First-principles data

aminated monoclinic HfO2(001), with 3.8 bridging NH2 and 3.8 bridging OH per nm², MoO2Cl2 adsorbed, 1.06 nm² cell, gas at 10 Pa
functional: transition-state theory on HSE06-D3(BJ)//r2SCAN+rVV10
remark: not checked against measurements; the slab has a lower form
base-10 logarithm of the equilibrium fractional coverage of the intact adsorbate at 250 °C, without reactions: 0.0

clean W(110), (cyclopentadienyl)trimethoxohafnium adsorbed on a full inhibitor layer of butanethiol (bound by BuSH → C4H9S* + ½ H2; 6.1 per nm²), 1.48 nm² cell, gas at 10 Pa
functional: transition-state theory on rev-vdW-DF2//r2SCAN+rVV10
remark: not checked against measurements; with estimated vibrations
base-10 logarithm of the equilibrium fractional coverage of the intact adsorbate at 250 °C, without reactions: -11.7